trigonal Hf₃TiZr₄O₄ in No. 156 | PBEsol+U (remark: doubtful: it includes the strain energy of another functional's geometry) | energy of mixing from HfZrO and TiZrO in the P3m1 structure: 0.941 meV/atom